When Zn3In2Si3N8 in Pm, no. 6 is calculated with LDA, the hole effective mass (harmonic mean over directions) is 0.824 m_e.

We ran PBE on willemite-II Si3N4 in I-43d (+1.2% uniaxial strain along [111]) (remark: doubtful) and found that its hole effective mass (harmonic mean over directions) is 1.332 m_e.

We ran PBEsol on GeSi2N4 in Cc (+2% biaxial strain in the (001) plane) (remark: doubtful) and found that its hole effective mass (harmonic mean over directions) is 1.283 m_e and its strain-induced change in total energy is 11.40 meV atom⁻¹.

We ran rev-vdW-DF2 on MgSn2ZnO4 in Imm2 (at 3 GPa) (remark: doubtful) and found that its hole effective mass (harmonic mean over directions) is 0.390 m_e.

When Mg2Zn3O5 in Imm2, no. 44 (-2.25% (001) biaxial strain, out-of-plane dimension fixed) is calculated with PBEsol (remark: doubtful), the hole effective mass (harmonic mean over directions) is 0.797 m_e.

We ran r2SCAN on CdZn3O4 in Cm and found that its hole effective mass (harmonic mean over directions) is 0.474 m_e.

When Sc2In2Al3N7 in R3m (-3% biaxial strain in the (0001) plane, other dimensions held) is calculated with PBEsol, the hole effective mass (harmonic mean over directions) is 0.607 m_e, the strain-induced change in total energy is 35.30 meV atom⁻¹ and the half-trace of the in-plane stress tensor (compression negative) is -19.13 GPa.

We ran LDA on Mg2HfTiO6 in P4/mmm, no. 123 (remark: doubtful) and found that its hole effective mass (harmonic mean over directions) is 1.700 m_e.

When Ge5SiP6 in Cm, no. 8 (uniaxial strain ε = -1.2% along [100]) is calculated with LDA (remark: doubtful: the gap is so narrow that the bands may be inverted), the hole effective mass (harmonic mean over directions) is 0.224 m_e.

We ran PBE on Mg2SSe in P3m1 (at 2 GPa) and found that its hole effective mass (harmonic mean over directions) is 0.650 m_e.

When YIn4N5 in I4/m, no. 87 (+1.5% (001) biaxial strain, out-of-plane dimension fixed) is calculated with r2SCAN, the hole effective mass (harmonic mean over directions) is 0.570 m_e, the strain-induced change in total energy is 6.898 meV atom⁻¹ and the half-trace of the in-plane stress tensor (compression negative) is 5.780 GPa.

When cubic hafnium oxide in Fm-3m, no. 225 (pressurized to 6 GPa) is calculated with PBE, the hole effective mass (harmonic mean over directions) is 0.732 m_e.